Simulation summary

At the DFT (PBE) level, orthorhombic Al3CrY (Pnma, orthorhombic) shows an average volume per atom of 19 A^3/atom.

According to DFT (PBE), rhombohedral Zr3Si3N8 (R3, rhombohedral) has an average volume per atom of 12 A^3/atom.

According to PET-MAD-S 1.6 (machine-learned potential), orthorhombic Ta3HfO8 (Pmmm, orthorhombic) (uniaxial strain ∥ [010]: -1.5%) has an average volume per atom of 12 A^3/atom.

At the PET-OMAD-S (machine-learned potential) level, tetragonal Sc2HgNaTe4 (P4/mmm, tetragonal) shows an average volume per atom of 26 A^3/atom.

At the PET-MAD-S 1.6 (machine-learned potential) level, GeSb2Se2Te2 (R3m) shows an average volume per atom of 27 A^3/atom.

At the PET-MAD-S 1.6 (machine-learned potential) level, orthorhombic SnZnPAs (I2_12_12_1, orthorhombic) shows an average volume per atom of 24 A^3/atom.

According to DFT (PBE), monoclinic Cu5In3O4 (Cm, monoclinic) has an average volume per atom of 17 A^3/atom.

According to SevenNet-l3i5 (machine-learned potential), CuAu-ordered GaInSb2 has an average volume per atom of 33 A^3/atom.

According to DFT (PBE), monoclinic Mg3Cd2Se2Te3 (Cm, monoclinic) has an average volume per atom of 32 A^3/atom.

According to DFT (r2SCAN), orthorhombic CaSeO4 (Cmcm, orthorhombic) has an average volume per atom of 14 A^3/atom.

At the DFT (LDA) level, L11 CuNi (R-3m, rhombohedral) shows an average volume per atom of 10 A^3/atom.

According to GFN1-xTB (tight binding), SnPt3S6Se2 (P3m1) has an average volume per atom of 17 A^3/atom.

According to PET-OMat-S (machine-learned potential), rhombohedral MgCaLi4Si2 (R3m, rhombohedral) (-2% (0001) biaxial strain) has an average volume per atom of 19 A^3/atom.

According to optB88-vdW, HfSSe (P3m1) (+3% uniaxial strain along [0001]) has an average volume per atom of 25 A^3/atom.

At the SevenNet-l3i5 (machine-learned potential) level, rhombohedral FeBi2ScO6 (R3, rhombohedral) shows an average volume per atom of 13 A^3/atom.

According to DFT (LDA), tetragonal HgPb4Se5 (I4/mmm, tetragonal) has an average volume per atom of 27 A^3/atom.